First-principles data

Sc4InGa3N8 (space group P2/m, No. 10); PET-OMAD-S (machine-learned potential); formation energy -1.02 eV atom⁻¹
Zn4Ge2SnSiN8 (space group P1); PBE; formation energy -0.24 eV atom⁻¹